First-principles data

Hf2Nb2C3 in R-3m, (0001) surface, slab: large by RPBE => CO adsorption energy (RPBE) -2.17 eV